* (11-20) trigonal Na$_2$LiCoH$_6$ surface (space group P-3m1), 10.0 Å film: HSE06 computed lowest direct band-gap energy E$_{dir}$ 3.795 eV
* MnAlB (space group C2/m): HSEsol computed lowest direct band-gap energy E$_{dir}$ 1.282 eV